1. surface obtained by adding 6.1 F atoms per nm² to bare Cu(111), recoil ejection of Cu from the surface, single MD trajectory, 5.739 eV outward normal recoil of Cu (9 Cu-Cu, 1 Cu-F surface bonds, depth 1.44 Å below the top atom), cell area 0.66 nm², 0 K: r2SCAN molecular dynamics (remark: may be off, as the trajectory didn't conserve energy well) normal component of the Cu kinetic energy after 123.64 fs 1.16 eV, normal component of the Cu kinetic energy after 149.79 fs 0.83 eV, normal component of the Cu kinetic energy after 185.75 fs 0.42 eV